{"formula": "short-circuited Mo(110)/HfO2(001)/Mo(110) capacitor with a monoclinic (P21/c) film", "case": "8 cation planes thick, clamped to the polar phase's lattice, twofold axis a along the polar phase's long axis, bcc Mo strained to fit the film, abrupt single-domain model, planes counted from an interface, mean of both sides", "xc": "r²SCAN+rVV10", "remark": "not checked against measurements", "mean Bader charge per cation in cation plane 1 [e]": 2.41, "mean Bader charge per cation in cation plane 2 [e]": 2.64, "mean Bader charge per cation in cation plane 3 [e]": 2.64, "mean Bader charge per cation in cation plane 4 [e]": 2.64}
{"formula": "Si–N bond-breaking reaction between H2SO4 and Si(NHSiH3)3-NH2 (silicon nitride in the cluster approximation) under aqueous conditions", "case": "reactants plus 3 explicit H2O, preformed etchant complex conc. 1 M, associative mechanism", "xc": "PBE0-D3(BJ)/SMD//B3LYP-D4", "remark": "this method missed its lab check; the change with temperature is unreliable; ωB97M-V's Si-N barriers are far below those from measured etch rates", "log10 of the Eyring rate constant per bond (s⁻¹) at 80 °C and 1 M preassociated etchant": 7.7, "log10 of the Eyring rate constant per bond (s⁻¹) at 160 °C and 1 M preassociated etchant": 8.5}